Calculated properties

## HfTaTeSSe2 (#12), +1.6% biaxial strain in the (010) plane, other dimensions held
r2SCAN+D3(BJ) results
density of states within about 0.4 eV of the Fermi level: 0.373 states/eV per atom
energy relative to the unstrained cell: 3.013 meV/atom
mean in-plane stress, positive in tension: 1.278 GPa

## lutetium chromium oxide LuCrO4 (#15)
DFT-PBEsol results
remark: doubtful: it relaxed to a cell whose proportions differ from the given one's by over 8%
density of states within about 0.4 eV of the Fermi level: 0.340 states/eV per atom
spin polarisation near the Fermi level: 95.62 %
largest spin moment on one atom: 0.931 μB

## Ti4Mn2Ir4NiPtAl4 (#121), on the lattice of Hf4Mn2Ir4NiPtAl4
HSE03 results
density of states within about 0.4 eV of the Fermi level: 0.251 states/eV per atom

## AuGeSb (#198)
DFT-PBEsol results
density of states within about 0.4 eV of the Fermi level: 0.373 states/eV per atom

## Co21Ga2B6 (Fm-3m), at 8 GPa
BEEF-vdW results
density of states within about 0.4 eV of the Fermi level: 1.115 states/eV per atom
spin polarisation near the Fermi level: -47.12 %
largest spin moment on one atom: 1.650 μB

## Au-Sn compound Au8Sn3 (#12)
DFT-PBEsol results
density of states within about 0.4 eV of the Fermi level: 0.329 states/eV per atom

## silver gold indium antimonide AgAu5In4Sb4 (#2), +1.5% biaxial strain in the (100) plane, other dimensions held
vdW-DF results
density of states within about 0.4 eV of the Fermi level: 0.390 states/eV per atom

## Nb2PdPtGe2 (Pmc21)
DFT-PBEsol results
density of states within about 0.4 eV of the Fermi level: 0.620 states/eV per atom